| Formula | Space group | Case | Theory | Remark | Result |
|---|---|---|---|---|---|
| O vacancy in the vicinity of the a-InGaZn4O7/a-Al2O3 interface | - | 0.2 Å into the amorphous InGaZn4O7 from interface 2, total charge 0, reaction: the O vacancy + H2 → 2 H on its cations | HSE06 + transition-state theory with a kT/h prefactor | one path at one site in one model; an end point may not be fully relaxed; the path dips below its end; not checked against measurements | log10 of the ZPE-corrected reverse rate constant in s⁻¹ at 125 °C 4.6; log10 of the ZPE-corrected reverse rate constant in s⁻¹ at 400 °C 8.2 |
| cubic BN | - | point defect S_N, q = +1, n_def = 1 × 10²⁰ cm⁻³, no scattering by free carriers | r²SCAN + T-matrix and Boltzmann transport | this method missed its lab check on dopants that give free carriers; the defect's scattering is probably a little low | phonon thermal conductivity at 200 K 1040 W/(m·K); phonon thermal conductivity at 400 K 393 W/(m·K); phonon thermal conductivity at 600 K 298 W/(m·K) |
| clean TiN(100) | - | reaction MoO2Cl2 → MoO2Cl* + Cl* at a full inhibitor layer of hexafluoroacetylacetone (enol) (bound by Hhfac → C5HO2F6* + ½ H2; 2.8 per nm²), supercell area of 1.78 nm² | rev-vdW-DF2//r²SCAN+rVV10 | not checked against measurements | energy change of reaction from isolated reactants to adsorbed products 0.62 eV |
| Co + Sr system (two neutral atoms in free space) | - | lowest state found, V(r)/(Z_1Z_2e²/4πε_0r) | scalar-relativistic r²SCAN | not checked against measurements; r2SCAN's free Co atom has a configuration that isn't the lowest in CCSD(T) | V(r)/[Z₁Z₂e²/(4πε₀r)] at a separation of 0.9 Å 0.0104; V(r)/[Z₁Z₂e²/(4πε₀r)] at a separation of 1 Å 0.00688; V(r)/[Z₁Z₂e²/(4πε₀r)] at a separation of 1.1 Å 0.00456; V(r)/[Z₁Z₂e²/(4πε₀r)] at a separation of 1.2 Å 0.00300; V(r)/[Z₁Z₂e²/(4πε₀r)] at a separation of 1.3 Å 0.00192; V(r)/[Z₁Z₂e²/(4πε₀r)] at a separation of 1.4 Å 0.00119 |
| the reaction CH2NC* → CHNC* + H* on Ni(111) | - | - | optB88-vdW//rev-vdW-DF2 | the same calculation in rev-vdW-DF2 missed its lab check | E_TS − E_IS, with the adsorbed reactant as initial state 0.85 eV |
| O2-substituted 1T-PtS2 single layer, O2 on the S sublattice, free-standing | - | - | r²SCAN+rVV10 | not checked against measurements | E_form (neutral) relative to the isolated O2 molecule and α-S -0.91 eV |
| alpha-Al2O3 | R-3c | C on O's site next to interstitial H, charge 0, spin 1/2, about C1 symmetry, nucleus: O with 4 Al at 1.86 to 1.99 Å, 2.81 Å from the atom with the most spin | HSE | - | isotropic ¹⁷O hyperfine constant A_iso -16.6 MHz; uniaxial hyperfine constant b of the oxygen-17 nucleus (A∥ = a + 2b) -5.69 MHz; eQV_zz/h at the ¹⁷O nucleus 2.39 MHz; η 0.41; net unpaired spin inside the atomic Voronoi polyhedron 0.034 electrons; site-projected net spin of s character (PAW sphere) 0.002 electrons |
| gaseous Ti(tBu)Cl3 | - | name: (tert-butyl)trichlorotitanium | ωB97M-V without VV10//ωB97X-D3(BJ) | not checked against measurements | mean static electronic polarizability volume α′ 19.5 Å³ |
| the gas-phase ion-pair formation e⁻ + RuMe(CO) → Ru(CO)⁺ + CH3⁻ + e⁻ | - | - | B2GP-PLYP-D3(BJ)//ωB97X-D3(BJ) | not checked against measurements | thermodynamic energy threshold E_thr at 0 K 10.05 eV |
| the aqueous conversion of [Ru(C6H6NO6)(H2O)2] (octahedral, doublet, ligand bound by 1 amine N and 3 carboxyl O) to [Ru(C6H6NO6)(H2O)3] (octahedral, doublet, ligand bound by 1 amine N and 2 carboxyl O) | - | balanced by liquid water; ligand, in any protonation state: nitrilotriacetate | r²SCAN-D4/SMD//B3LYP-D4 with no outer waters | not checked against measurements | ΔG° at 25 °C 29.7 kJ mol⁻¹ |
| AlN(10-10) with one OH on each surface Al atom and one H on each surface N atom | - | surface O atom (bonded to Al, and to Hf of the adsorbate; level with the adsorbate-free surface's top heavy atom) beside the adsorbed product of the step O-H* + HfCl4 → O-HfCl3* + HCl, surface coverage 1.08 nm⁻² | r²SCAN ΔSCF on r²SCAN+rVV10 geometries | its lab check passed, but had no case like this; the surface is metastable, as it has a lower form; the product may have lower forms | O 1s binding energy (referenced to the vacuum level of the adsorbate-free surface, calibrated to one measured line) 535.48 eV |
| the gas-phase ion-pair formation e⁻ + TeMeBr → TeBr⁻ + CH3⁺ + e⁻ | - | - | B2GP-PLYP-D3(BJ)//ωB97X-D3(BJ) | not checked against measurements | thermodynamic energy threshold E_thr at 0 K 9.62 eV |